Simulation summary

Q: What does SCAN+rVV10 give for Sr2PtIn6(0001) (space group P-3m1) (d_slab = 12.6 Å)?
A: The theoretical bandgap is 0.00 eV.

Q: What does hybrid DFT (HSE06) give for Si2CGe(110) (space group Fmm2) (d_slab = 6.5 Å)?
A: The theoretical bandgap is 0.58 eV.

Q: What does r2SCAN+rVV10 give for γ-FeSi2?
A: The theoretical bandgap is 0.00 eV.
Experiment gives FeSi2 (β, Cmce) a band gap of 0.87 eV (pseudo-direct, approximate).

Q: What does DFT (PBEsol) give for LaCuIn2(001) (space group Cmcm) (d_slab = 10.9 Å)?
A: The theoretical bandgap is 0.00 eV.

Q: What does HSEsol give for a (101) film of TiAg (about 14 Å thick, with Cu for the outermost Ag)?
A: The theoretical bandgap is 0.00 eV.

Task: estimate the r2SCAN+SOC result for Ag4Pd2InSb (space group Immm).
Answer: theoretical bandgap 0.00 eV

Q: What does hybrid DFT (HSE06) give for the (10-10) surface of Ca6NiAs2 (space group P-62m) (20.4 Å film)?
A: The theoretical bandgap is 0.00 eV.

Q: What does HISS give for a nanosheet of CdMn2Br6 (space group P-31m) (thickness of 2 layers)?
A: The theoretical bandgap is 4.79 eV.